formula	symmetry	functional	result
BaHf4Se8	R-3m, rhombohedral	r2SCAN+rVV10	Im ε_inter at ħω = 0.5 eV 3.1; Im ε_inter at ħω = 0.75 eV 0.62; Im ε_inter at ħω = 1 eV 0.21; Im ε_inter at ħω = 1.25 eV 0.06; Im ε_inter at ħω = 1.5 eV 0.05; Im ε_inter at ħω = 2 eV 0.47
YNiP	P6_3/mmc, hexagonal	DFT (r2SCAN)	ρλ along the worst axis 23.1 ×10⁻¹⁶ Ω m²
Rb3PaO4	P2/c, monoclinic	DFT (r2SCAN)	E(VB) − E(VB−1) 0.00 eV
BaSc2O(BO3)2	R32, rhombohedral	DFT (r2SCAN)	principal component of the electric field gradient at the barium site -4.85 ×10²¹ V/m²; EFG asymmetry parameter η at the Ba site 0.00; magnitude of e²qQ/h at the Ba site 27.7 MHz; highest nuclear quadrupole resonance frequency of barium 13.8 MHz; principal component of the electric field gradient at the scandium site -5.32 ×10²¹ V/m²; EFG asymmetry parameter η at the Sc site 0.00